Calculated properties

Calculations on the Mg_B-C_B complex in h-BN (q=+1, S=1/2, approx. C1, expt. lattice) with PBEsol on HSE06 geometries yield a net spin on all the B atoms of 0.05 electrons, a net spin on all the C atoms of 0.00 electrons, a net spin on all the Mg atoms of 0.01 electrons and a net spin on all the N atoms of 0.94 electrons.